Computed values

Calculations on NiFe4Te4 [Pmm2] with DFT-r2SCAN yield a net magnetization of 0.00 μB/atom.
Calculations on KTaO2 [P6_3/mmc] with HSEsol yield a net magnetization of 0.00 μB/atom.
Calculations on copper ferrite (CuFe2O4) [P4_122] with DFT-r2SCAN yield a V/N of 10.4 Å³ per atom.
Calculations on the (001) face of SrIrSi4 [Pmma] with DFT-PBEsol yield a WF of 3.00 eV.
Calculations on the (11-22) face of Mn5Si3B [P-62m] with RPBE yield a ΔE_O (RPBE) of -1.35 eV, a ΔE_C (RPBE) of 1.85 eV and a RPBE adsorption energy difference E_ads(C) − E_ads(O) of 3.20 eV.
Calculations on AuAlSi [F-43m] with DFT-r2SCAN yield a bulk modulus K of 115 GPa.
With DFT-r2SCAN, we obtain for the (010) surface of Cs6Pb5InBr18 [P-1] (remark: perhaps lowered by a distortion) a γ_surf of 0.15 J/m².
With DFT-r2SCAN, we obtain for Sc3Rh4Al [R-3m] a ΔEf of -1.10 eV/atom.